Calculated properties

When wurtzite Al$_{0.67}$Sc$_{0.33}$N with substitutional Zn (2.08% of cations) and substitutional O (2.08% of anions) (0 GPa, one Al$_{31}$Sc$_{16}$ZnN$_{47}$O quasirandom supercell, lowest of the unconstrained ferroelectric switching paths found, 48 formula units) is calculated with HSE06 on r²SCAN+rVV10 geometries, the calculated band gap (at the transition state) is 3.9 eV.
When $\mathrm{La_{Al}}$-$\mathrm{v_{O}}$ in alpha-Al$_{2}$O$_{3}$ (#167) (charge -1, spin 1/2, about C1 symmetry, nucleus: O with 3 Al at 1.79 to 1.90 Å and 1 La at 2.45 Å, 2.45 Å from the atom with the most spin) is calculated with PBEsol on HSE06 geometries, the isotropic ¹⁷O hyperfine coupling a is -30.4 MHz, the axial ¹⁷O hyperfine coupling b (A∥ = a + 2b) is -5.04 MHz, the quadrupole coupling eQVzz/h of ¹⁷O is 2.64 MHz and the net spin on the atom (in its Voronoi cell) is 0.048 electrons.
When a 5-atom Nb cluster on Si(111), with one CH3 on each top Si atom (lowest heaped or upright form) is calculated with r²SCAN+rVV10, the shortest Nb-Nb distance within the cluster is 2.43 Å, the shortest distance to a surface H atom is 2.29 Å, the net Bader charge on the cluster is 0.39 e, the net Hirshfeld spin moment on the cluster is 1.1 μB and the adhesion energy against the free cluster frozen in this shape (positive if bound) is 1.21 eV.
When vacancy-assisted vanadium migration in Ti$_{2}$N (#136) (on the Ti sublattice, in a pair with one Ti vacancy) is calculated with RPBE on r²SCAN geometries (remark: the same calculation in r2SCAN missed its lab check), the activation energy of diffusion at a fixed vacancy concentration is 2.54 eV.
When a surface Mo atom (bonded to H and 10 Mo, and to 2 C of the adsorbate; 0.1 Å above the adsorbate-free surface's top heavy atom) beside intact adsorbed (2,4-dimethylpentadienyl)(ethylcyclopentadienyl)ruthenium on adsorbate-free Mo(110) (coverage = 0.89/nm2) is calculated with r²SCAN+rVV10 (remark: partly dissociated, with a bond stretched by over 18%), the bond length Mo-H is 2.10 Å, the shortest bond length Mo-Mo is 2.72 Å, the longest bond length Mo-Mo is 3.15 Å, the shortest bond length Mo-C (to the adsorbate) is 2.42 Å and the longest bond length Mo-C (to the adsorbate) is 2.53 Å.
When the reaction N-H* + Ti(NMe2)4 → N-Ti(NMe2)3* + HNMe2 (first ligand exchange) on GaN(10-10) with every surface Ga capped by one NH$_{2}$ and every surface N by one H (computational cell spanning 0.99 nm^2) is calculated with HSE06-D3(BJ)//r²SCAN+rVV10 (remark: r2SCAN+rVV10 missed its lab check on barriers; includes a rearrangement after desorption), the overall barrier (largest rise from any state to a later one, desorption included) is 0.79 eV.
When In on Zn's site next to interstitial H in wurtzite ZnO (P63mc) (net spin 1 μB at charge +1 and 0 μB at charge 0, in a metastable form at charge 0) is calculated with DD-r²SCAN (remark: one charge is never the lowest (negative U); the pair isn't bound at some charges; such values missed their lab check), the emission width at 0 K (hole capture at charge 0) is 0.42 eV.
We ran r²SCAN with semicore states on a Zn atom (bonded to 4 O at 1.97 to 2.10 Å) in amorphous In-Ga-Zn oxide (In:Ga:Zn = 4:1:1) (defect-free, quenched sample 6) (remark: such values missed their lab check; a learned potential made the glass) and found that its quadrupole coupling C_Q of ⁶⁷Zn is 21.0 MHz.
When Y on Hf's site next to Zr on Hf's site in monoclinic HfO2 (P21/c) (charge +1, spin 1, about C1 symmetry, nucleus: Hf with 7 O at 2.06 to 2.18 Å, 2.17 Å from the atom with the most spin) is calculated with DD-PBE0 on HSE06 geometries, the net spin on the atom (in its Voronoi cell) is -0.014 electrons.
When an ordered monolayer of the alcohol C12H26O (R-OH → RO* + ½ H2, R = dodecyl) on unfunctionalized RuAl(110) (3.99 × 10¹⁴ molecules/cm², 1 per cell) is calculated with optB88-vdW on rev-vdW-DF2 geometries (remark: this kind of calculation missed its lab check; r2SCAN+rVV10's magnetism here may be an artefact; such changes were mostly too negative; noisy by about 0.05 eV), the change in work function on coating is -1.91 eV.
We ran r²SCAN+rVV10 on CoCp(CO)2 adsorbed on hydroxylated β-Ga2O3(010), with 5.8 terminal OH and 5.8 bridging OH per nm² (not dissociated, surface concentration 0.73E14 cm-2) (remark: not checked against measurements) and found that its adsorption energy (negative if bound) is -0.86 eV.
When the etch step (*Ge)2(*GeH)Ge(OH) + HF(g) → (*Ge)(*GeH)GeF(OH) + *GeH (HF breaking the Ge-Ge back bond) on Ge(100)-(2×1), with one OH and one H on each dimer, and every OH on the same side of the row (at the Ge that starts bonded to O at 1.80, Ge at 2.44, Ge at 2.45 and Ge at 2.52 Å, whose 2.44 Å bond breaks, 1.28 nm² cell) is calculated with HSE06-D3(BJ)//r²SCAN+rVV10 (remark: r2SCAN+rVV10 missed its lab check on barriers), the activation barrier (from the adsorbed state) is 1.99 eV, the transition-state energy (relative to the separated reactants) is 1.25 eV and the reverse barrier is 1.14 eV.
We ran r²SCAN on diffusion of the pair of substitutional Ti and a vacancy on Si sites along the (211) twin boundary in C11b MoSi2 (remark: not checked against measurements) and found that its segregation energy from the same defect in bulk MoSi2 (negative if bound) is -2.14 eV.
When S-substituted amorphous InGaZnO$_{4}$ (7.7 O/nm² replaced, initially bare surface) (in-plane supercell area: 1.16 nm2) is calculated with r²SCAN+rVV10 (remark: a rebuilt layer, which a real surface needn't reach; one patch of a glass that a learned potential made; the slab may be too thin), the mean Bader charge before the modification (surface Zn bonded to 2 S of the added atoms) is 1.28 e, the mean Bader charge after the modification (surface Zn bonded to 2 S of the added atoms) is 1.08 e, the mean length of the intact back bonds to O before the modification (surface Zn bonded to 2 S of the added atoms) is 1.904 Å and the mean length of the intact back bonds to O after the modification (surface Zn bonded to 2 S of the added atoms) is 1.898 Å.
We ran HSE06 on the $\mathrm{Nb_{Ga}}$ defect in Ga$_{7}$AlAs$_{8}$ (#216) (chemically ordered alloy, 4a site, 4 As neighbors, mean bond length 2.46 Å) and found that its highest stable charge is 1 e and its lowest stable charge is 0.00 e.
When one impact of a neutral 25 eV He atom on bare W(100) (incident along the normal, on a line that passes 1.16 Å from W at the top and 1.63 Å from W at the top, slab at 0 K) is calculated with r²SCAN molecular dynamics (remark: one trajectory, not a mean), the greatest depth of the He (below the host's highest atom, negative above it) is 8.50 Å, the closest approach of the projectile to any W atom is 1.04 Å and the greatest recoil energy of any of the slab's W atoms is 1.71 eV.